First-principles data

crystal; space group; case; functional; defect's donor level by DD-RSH-CAM, below the conduction-band bottom [eV]; defect's acceptor level by DD-RSH-CAM, above the valence-band top [eV]; defect's deepest level by DD-RSH-CAM, from the nearer band edge [eV]
germanium diiodide; R-3m, rhombohedral; hydrogen in an interstitial position (H_i); the study of a defect in DD-RSH-CAM (on r²SCAN+rVV10's structures); 1.59; 1.27; 1.27